Computed values

titanium aluminide (space group P-6m2, no. 187) was studied in PBEsol, where its D(E) averaged from about 0.2 eV below to about 0.2 eV above E_F equals 1.254 states/eV per atom and its average Fermi velocity equals 2.959 10⁵ m/s.